- Sc2Hf3N4 (P-3m1): PET-OMAD-S (machine-learned potential) polycrystalline shear modulus in the Voigt-Reuss-Hill approximation 123.2 GPa, isotropic Young's modulus in the Voigt–Reuss–Hill (VRH) scheme 305.2 GPa, C11 378.9 GPa, C12 91.28 GPa, C13 113.1 GPa, C33 359.0 GPa
- MgPtIn (110) surface (F-43m), t_film = 8.9 Å: mBEEF workfunction 4.20 eV
- Y4ZnC2Bi (P-6m2): r2SCAN meta-GGA V/N 21.9 A^3/atom
- V12Ge3As (Fm-3): PET-OMat-S (machine-learned potential) formation energy -0.36 eV per atom
- SrLaAgSe3 (Cmcm), neutral selenium vacancy (V_Se) (5-fold site), 36 atoms per supercell: r2SCAN meta-GGA largest displacement of a host atom 0.876 angstrom
- NbGe2 (P3212): TM electronic DOS in a window of about ±0.4 eV centered on the Fermi energy 0.352 states/eV per atom
- CsB3H8 (Cmcm), neutral cesium vacancy (V_Cs), 72 atoms per supercell: HLE17 theoretical maximum bandgap in the neighbourhood of the Fermi energy 5.095 eV, theoretical highest occupied to lowest unoccupied eigenvalue gap 1.069 eV
- LaCo2B2 (I4/mmm): GGA-PBEsol V/N 12.9 A^3/atom
- Sc5CoNi4 (P4/mmm), (110) surface, 6.6 Å film: GGA-PBEsol workfunction 3.73 eV
- HfNiGe2 (P4/nmm), neutral native germanium interstitial (Ge_i), 32 atoms per supercell: N12 electronic DOS in a window of about ±0.4 eV centered on the Fermi energy 0.562 states/eV per atom
- Fe3AlSi2 (P4/mmm): GGA-PBEsol C33 406.1 GPa, C44 152.4 GPa, Poisson's ratio (Voigt–Reuss–Hill average) 0.248, polycrystalline longitudinal elastic wave velocity vl 8.104 km s⁻¹, vt (polycrystal) 4.694 km s⁻¹, Debye temperature from elastic constants 707.1 K
- CaSnO3 (P21/c), neutral calcium vacancy (V_Ca), 40 atoms per supercell: r2SCAN meta-GGA theoretical maximum bandgap in the neighbourhood of the Fermi energy 2.586 eV, theoretical highest occupied to lowest unoccupied eigenvalue gap 0.046 eV; vs measured: undoped CaSnO3 (orthorhombic perovskite): band gap = 4.4 eV